DFT results

Formula; System; Method; Si-H Wiberg bond order (bond to the leaving group); Intrinsic atomic orbital partial charge on the central silicon atom [e]; net atomic charge of the leaving H from IAO population analysis [e]
the first intermediate in the aqueous cleavage of the Si-H bond of Si(OSiH3)2(SiH3)-H (a cluster model of silicon's native oxide) by OH⁻ with N(CH3)4⁺; "3 further explicit waters, etchant at 1 mol/L, its parts already together, associative path; at this point: adduct"; ωB97M-V/SMD//B3LYP-D4; 0.82; 1.21; -0.23